crystal & space group & case & theory & remark & result \\
\hline
bare W(110) & - & reaction [C4H7O]* + Mo(NtBu)2(NMe2)2 → NMe2* + [C4H7O]Mo(NtBu)2(NMe2)* (Mo(NtBu)2(NMe2)2 = bis(tert-butylimido)bis(dimethylamido)molybdenum) at a full inhibitor layer of butanal (bound by butanal → C4H7O* + ½ H2; 4.0 per nm²), less one molecule per cell,, 1.48 nm² cell & rev-vdW-DF2//r2SCAN+rVV10 & not checked against measurements; an unconfirmed saddle; its electronic state is in doubt & transition-state energy (relative to the separated reactants) 1.25 eV; activation barrier (from the adsorbed state) 2.12 eV \\
a-TiO$_{2}$ (4.1 OH/nm²) & - & bis(ethylcyclopentadienyl)ruthenium adsorbed on a full inhibitor layer of butanethiol (bound by BuSH + OH* → C4H9S* + H2O; 2.7 per nm²), less one molecule per cell,, 1.46 nm² supercell & optB88-vdW//r2SCAN+rVV10 & not checked against measurements; one patch of a glass that a learned potential made & molecular adsorption energy (negative if bound) -1.09 eV \\
hydrogen-free a-SiOC containing 9 at.% carbon (Si$_{42}$C$_{10}$O$_{64}$ cell) & - & reaction Si-O + H2O → Si-OH + H-O of one molecule with one Si-O bond, single site chosen for a low-energy TS and product: bond length 1.68 Å, Si under attack bound to 3 O and 1 C, departing O bound to 2 Si with a bond angle of 125° & PBE0-D3(BJ) on r2SCAN+rVV10 geometries & not checked against measurements; the glass is a bond-switching model & energy of the molecule beside the bond before it reacts (relative to the free gas and the empty glass) -0.48 eV \\
amorphous InGaZnO4 (cooled at 3 K/ps) & - & O atom (bonded to 1 In, 1 Ga and 1 Zn at 1.83 to 2.06 Å), defect-free, quenched sample 3 & r²SCAN & such values missed their lab check; a learned potential made the glass & quadrupole coupling C_Q of ¹⁷O 4.82 MHz; field-gradient asymmetry η 0.40 \\
formation of [Zr(C$_{4}$H$_{4}$O$_{6}$)(H$_{2}$O)$_{6}$]²⁺ from [Zr(OH)$_{2}$(H$_{2}$O)$_{6}$]²⁺ and C$_{4}$H$_{6}$O$_{6}$ with release of 2 H$_{2}$O in aqueous solution & - & ligand, in any protonation state: L-tartrate & ωB97M-V/C-PCM//B3LYP-D4 with no outer waters & not checked against measurements, and ωB97M-V/SMD's mean absolute error on binding constants is 8.1 log units & log10 of the equilibrium constant at 25 °C 6.3 \\
a-SiO$_{2}$ (4.1 OH/nm²) & - & reaction O-[C4H12NSi]* + Ti(NMe2)4 → O-Ti(NMe2)3* + [C4H12NSi]NMe2 (Ti(NMe2)4 = tetrakis(dimethylamido)titanium) at a full inhibitor layer of bis(dimethylamino)dimethylsilane (bound by SiMe2(NMe2)2 + H* → SiC4H12N* + C2H7N; 2.1 per nm²), 1.45 nm² supercell & optB88-vdW//r2SCAN+rVV10 & not checked against measurements; an unconfirmed saddle; one patch of a glass that a learned potential made; the slab has a lower form & transition-state energy (relative to the separated reactants) 1.23 eV; activation barrier (from the adsorbed state) 2.21 eV \\
organosilicate glass (SiCOH) with 25% of its bridges as Si-CH$_{2}$-Si (Si$_{32}$C$_{16}$O$_{48}$H$_{32}$ model) & - & reaction Si-C + NH3 → Si-NH2 + H-C of one molecule with one Si-C bond, one site picked for a low-lying TS, d(Si–C) = 1.86 Å, attacked Si bound to 2 O + 2 C, leaving C to 2 H + 2 Si, ∠Si–C–X = 105°, 106°, 126° & r2SCAN+rVV10 & the glass is a bond-switching model & zero-point correction to the energy of the molecule beside the bond before it reacts (relative to the free gas and the empty glass) 0.03 eV; zero-point correction to the transition-state energy (relative to the free gas and the empty glass) 0.02 eV; zero-point correction to the reaction energy (from the free gas and the empty glass) 0.09 eV \\
an isolated pair of neutral Fe and Os atoms & - & lowest electronic state found, spin-unrestricted & scalar-relativistic r2SCAN & - & expectation value of S² (1.3 Å apart) 2.01; expectation value of S² (1.4 Å apart) 2.01; expectation value of S² (1.5 Å apart) 2.02; expectation value of S² (1.6 Å apart) 6.06; expectation value of S² (1.8 Å apart) 6.11; expectation value of S² (2 Å apart) 12.11 \\
InN & P6$_{3}$mc, #186 & shear displacement of 1/3[$\bar{1}$2$\bar{1}$0] across the (10$\bar{1}$0) slip plane, interlayer gap 2.03 Å at the cut, equibiaxial tensile strain of 2% within the slip plane & r²SCAN & - & slip vector length 3.618 Å \\
lone Mo ad-atom on Al(100) & - & - & transition-state theory on PBEsol & the same calculation in r2SCAN+rVV10 missed its lab check on barriers; the adatom is metastable, as it's lower once it enters or rearranges the surface; functionals disagree on its spin; the prefactor is assumed, and may be tenfold off; only a scale, as the barrier is under 3 kT & rate per path of exchange with a surface atom (250 °C) 1.3e+12 s⁻¹; rate per path of exchange with a surface atom (400 °C) 2.6e+12 s⁻¹ \\
Si$_{3}$Ge (P-4m2) containing 1.5×10²¹ Ga atoms/cm³ in place of 12.5% of the Ge atoms & - & non-SOC calculation, ordered alloy host at its undoped r2SCAN lattice constants, periodic neutral impurity array & TASK on r2SCAN geometries & the same calculation in HSE06 missed its lab check & optical effective mass along c (undoped host with as many holes in rigid bands) 0.344 m_e; optical effective mass perpendicular to c (undoped host with as many holes in rigid bands) 0.343 m_e \\
MoO(PhEt) adsorbed on Mo(321) & - & PhEt: ethylbenzene & r2SCAN+rVV10//rev-vdW-DF2 & the same calculation in rev-vdW-DF2 missed its lab check & formation energy (against Mo(s), CH4(g), H2O(g) and H2(g)) 3.94 eV \\
single gas-phase pair of neutral Ti and Ni atoms & - & lowest potential curve found, separated-atom asymptote set to zero & scalar-relativistic r2SCAN & not checked against measurements & interaction energy (0.5 Å apart) 1085.4 eV; interaction energy (0.6 Å apart) 550.3 eV; interaction energy (0.7 Å apart) 298.0 eV \\
Ga$_{2}$O$_{3}$ (amorphous) & - & Ga atom (bonded to 5 O; 3.79 Å from the defect) at an O vacancy holding one H (charge -1; as H on metal; the missing O was bonded to 3 Ga; nearest metals Ga at 1.6 Å, Ga at 1.9 Å, Ga at 2.4 Å, Ga at 3.2 Å and Ga at 3.5 Å) & r²SCAN & not checked against measurements; a learned potential made the glass; metals trap two of the electrons, and in HSE06 such forms are almost never as stable as charge +1; without the cell's charged background, about 0.2 eV higher per unit of positive charge; with the core hole its sign may differ & initial-state Ga 1s binding-energy shift (relative to its element's mean in the defect-free film) 0.33 eV; initial-state Ga 1s binding-energy shift (relative to the same atom without the defect) 0.39 eV \\
gas-phase ion-pair formation e⁻ + GeH2(NMe2)2 → GeH(NMe2)2⁺ + H⁻ + e⁻ & - & - & B2GP-PLYP-D3(BJ)//ωB97X-D3(BJ) & not checked against measurements & thermochemical threshold energy at 0 K 8.59 eV \\
Cl at an interstitial site in amorphous Ga-Zn oxide (Ga:Zn = 1:1 at. ratio) & - & charge -1, as a chloride ion, with Cl bonded to Zn at 2.26 Å, Zn at 2.38 Å, Ga at 2.67 Å & r²SCAN & a learned potential made the glass & highest harmonic wavenumber of the defect's atoms, with the host held 305 cm-1; Bader charge of that Cl -0.66 e \\
amorphous mixed oxide of indium, gallium and zinc in the atomic proportions 1:1:4 & - & In atom (with a share of the trapped electrons; neighbours O at 2.21, 2.26, 2.31 and 2.65 Å; nearest metal Zn at 2.97 Å; 2.1 Å from the defect) at an O vacancy holding one H (charge -1; as H on metal; the missing O was bonded to 1 In, 1 Ga and 1 Zn; nearest metals Ga at 2.0 Å, In at 2.1 Å, Zn at 2.4 Å, In at 3.2 Å and Zn at 3.5 Å) & r²SCAN & not checked against measurements; a learned potential made the glass; it may ionize in a larger cell; metals trap two of the electrons, and in HSE06 such forms are almost never as stable as charge +1; without the cell's charged background, about 0.2 eV higher per unit of positive charge; with the core hole its sign may differ & initial-state In 1s binding-energy shift (relative to its element's mean in the defect-free film) 0.08 eV; initial-state In 1s binding-energy shift (relative to the same atom without the defect) 0.06 eV \\
breakup of the free negative ion TaCl$_{3}$Br⁻ into TaCl$_{3}$⁻ and Br fragments & - & - & ωB97M-V//ωB97X-D3(BJ) & not checked against measurements; a ground state's spin is unsure & dissociation energy at 0 K 4.26 eV \\
gaseous Co(O2CH)⁻ & - & quartet, rearranged, anion of: (formato)cobalt & r2SCAN-D4//ωB97X-D3(BJ) & the doublet is spin-contaminated, so the true gap may differ much & electronic energy of the doublet relative to the quartet 0.56 eV \\
amorphous Al2O3 with 7.2 OH per nm² & - & surface Al atom (bonded to 5 O, and to O of the adsorbate; 1.9 Å below the adsorbate-free surface's top heavy atom) beside intact adsorbed SiMe3(OMe), coverage 0.90 per nm² & r2SCAN on r2SCAN+rVV10 geometries & one small patch, and a learned potential made the glass; the surface is metastable, as it has a lower form & Bader charge of Al (ground state) 2.52 e; Bader charge of Al (with the core hole, counting its charge) 2.97 e \\
bare Ru(0001) & - & reaction Ru(EtCp)2 → C14H17Ru* + H* (by C-H scission; Ru(EtCp)2 = bis(ethylcyclopentadienyl)ruthenium) at a full inhibitor layer of isopropanol (bound by iPrOH → C3H7O* + ½ H2; 3.8 per nm²), 1.57 nm² cell & r2SCAN+rVV10 & an unconfirmed saddle; the inhibitors move aside, over an unknown barrier & Bader charge of the reacting C atom at the transition state -0.28 e; Bader charge of the reacting H atom at the transition state -0.03 e \\
bare monoclinic HfO2(-111) & - & ordered monolayer of the thiol C11H22S (R-SH → RS* + H*, R = undec-10-enyl, H* on a surface anion) & r2SCAN+rVV10 on rev-vdW-DF2 geometries & not checked against measurements; a small difference, which magnifies errors; at one density or more, protons moved, so the layer isn't quite the equation's product & reaction energy per added molecule (on going from 2.29 to 4.58 per nm², negative if favourable) -1.6 eV \\
Si & - & interstitial vanadium atom, at the energy minimum of the migration path & r²SCAN & this method missed its lab check & relaxation volume (charge +2, Fermi level at the valence band top) 7.7 Å³; relaxation volume (charge +2, Fermi level at the conduction band bottom) 2.0 Å³ \\
amorphous mixed oxide of indium, gallium and zinc in the atomic proportions 2:1:3 & - & In atom (neighbours O at 2.08, 2.09, 2.15, 2.20 and 2.32 Å; nearest metal Zn at 2.99 Å; 4.6 Å from the defect) at an O vacancy (charge +1; the missing O was bonded to 2 In and 2 Zn; nearest metals In at 1.8 Å, Zn at 1.8 Å, Zn at 2.4 Å, In at 2.4 Å and Zn at 3.7 Å) & HSE06 on r2SCAN geometries & not checked against measurements; a learned potential made the glass; it may ionize in a larger cell; this method's Ga and In couplings were 30 to 70% too small in two measured radicals; the isotropic part lacks core polarization; this form is never the stable one in HSE06 & isotropic ¹¹⁵In hyperfine coupling 133 MHz; principal ¹¹⁵In hyperfine value (smallest in size) 130 MHz; principal ¹¹⁵In hyperfine value (middle in size) 131 MHz; principal ¹¹⁵In hyperfine value (largest in size) 138 MHz \\
reaction NiCp(NO)* → Ni(cyclo[CCHCHCHCH])(NO)* + H* on Si-terminated NiSi2(111) & - & - & r2SCAN+rVV10//rev-vdW-DF2 & the same calculation in rev-vdW-DF2 missed its lab check; the barrier may be too low, as DFT didn't follow the whole path & activation barrier from the adsorbed reactant 1.39 eV; energy of the transition state relative to the gas-phase reactant -0.44 eV \\
bulk SiGe (F-43m) in which 3.7% of the germanium sites are occupied by indium (impurity density 8.7×10²⁰ cm⁻³) & - & non-SOC calculation, ordered alloy host at its undoped r2SCAN lattice constants, periodic neutral impurity array & HSE06 on r2SCAN geometries & this method missed its lab check & optical effective mass (undoped host with as many holes in rigid bands) 0.329 m_e; unscreened plasma energy (undoped host with as many holes in rigid bands) 1.91 eV \\
4H-CSi & - & C$_\text{i}$-B$_\text{Si}$, 4H polytype, charge -1, Cs symmetry, atom: the defect's C, with 1 B and 2 C as neighbours & r²SCAN & - & on-site force constant (stiffest axis, with all other atoms held) 44.4 eV/Å²; on-site force constant (middle axis, with all other atoms held) 18.9 eV/Å²; on-site force constant (softest axis, with all other atoms held) 14.4 eV/Å² \\
wurtzite Al0.67Sc0.33N with Mg on 6.25% of the cation sites and compensating vacancies on 2.08% of the N sites & - & stress-free, one quasi-random Al29Sc16Mg3N47 cell, single domain & LDA & not checked against measurements & piezoelectric constant e33 3.05 C/m²; piezoelectric constant e31 -0.74 C/m²; piezoelectric constant e15 -0.27 C/m²; piezoelectric constant e31,f of a clamped film -3.26 C/m² \\
aluminum grain-boundary diffusion along the CSL Σ5 (310)[001] symmetric tilt boundary in face-centred cubic copper & - & - & PBEsol & the same calculation in r2SCAN missed its lab check; may depend on the cell's width & activation energy including any defect formation (along [1-30]) 1.17 eV; activation energy in the easiest direction minus the bulk's -1.04 eV; activation energy in the easiest direction minus the bulk's, plus the segregation energy -1.29 eV \\
amorphous Si$_{3}$N$_{4}$ surface with 4.3 NH$_{2}$ and 4.3 NH groups per nm² & - & surface N atom (bonded to 3 H and Si; donating 2 H bonds to Cl, donating an H bond to N; 0.9 Å below the adsorbate-free surface's top heavy atom) beside intact adsorbed TaCl5, surface coverage 0.86 nm⁻² & HSE06 ΔSCF on r2SCAN+rVV10 geometries & its lab check passed, but had no case like this; one small patch, and a learned potential made the glass; the surface is metastable, as it has a lower form; a bond of the surface opens & core-level N 1s binding energy (from the vacuum level of the adsorbate-free surface, calibrated to one measured line) 403.84 eV; core-level N 1s binding-energy shift (relative to the substrate's own line) 2.76 eV \\
Si vacancy near the interface of SiO2 on Si(001) under 1.5% biaxial tension & - & 2.1 Å into Si from interface 1, 4-fold Si-coordinated site & HISS & one site in one model; the defect moves or rebonds away from this site; includes a wider rearrangement of the stack; the same calculation in HSE06 missed its lab check & transition level above valence band of Si (+2/0) 0.33 eV \\
reactant complex of the gas-phase ligand exchange Ir(acac)(cod) + AlH3 → IrH(cod) + AlH2(acac) & - & singlet; acac: acetylacetonate, cod: 1,5-cyclooctadiene & ωB97X-D3(BJ) & - & entropy at 298 K and 1 bar relative to the separated reactants -152.2 J/(mol K); Ir-Al distance (additional bond between the two reactants) 2.65 Å; Ir-Al Mayer bond order (additional bond between the two reactants) 0.48; total Hirshfeld charge on the first reactant's atoms 0.33 e \\